Fe4CaSb12 skutterudite by DFT (PBEsol) → lattice constant a 9.065 Å, density 7.689 g/cm³, mean distance to the nearest neighbour 2.569 Å; vs measured: a = 9.162 Å (filled skutterudite)